DFT results

We ran r2SCAN+rVV10 on a full inhibitor layer of 3-hexyne (bound by hexyne + H* → C6H11*) on amorphous Ta2O5 with 4.7×10¹⁴ OH/cm² (1.27 nm² cell, 3.1 molecules per nm²) (remark: one patch of a glass that a learned potential made; the slab has a lower form; this layer may not form) and found that its mean length of the C-O bonds to the surface is 1.36 Å, its mean Bader charge of a molecule's largest adsorbed fragment is 0.66 e and its change in the cell's dipole moment from the uninhibited surface (positive if its positive end points outward) is 0.23 e Å.